Simulation summary

hexagonal ordered Cd₀.₅Zn₀.₅O (P6₃/mmc) by MS2 -> E_f -1.05 eV atom⁻¹
monoclinic In₂Al₃GaP₄Sb₂ (Cm) by PET-OMat-S (machine-learned potential) -> E_f -0.26 eV atom⁻¹
orthorhombic HfTa₃Si₂ (Fmm2) by HSE -> E_f -0.69 eV atom⁻¹
tetragonal Ni₂Al₃ (I4/mmm) by RPA@PBEsol (remark: doubtful: it includes the strain energy of another functional's geometry) -> E_f -0.47 eV atom⁻¹; vs observed: Ni2Al3 (hexagonal, P-3m1): formation enthalpy -282.4 kJ/mol (298 K)
rhombohedral Pb₂Ge₃ (R3m) by optB86b-vdW (remark: doubtful: it includes the strain energy of another functional's geometry) -> E_f 0.26 eV atom⁻¹
KNa2P (Pmmn) by LDA -> E_f -0.31 eV atom⁻¹
NbRh3 (Pm-3m) by r²SCAN -> E_f -0.58 eV atom⁻¹
monoclinic Sc₆Si₂GeSe₃ (C2/m) by SG4 -> E_f -1.24 eV atom⁻¹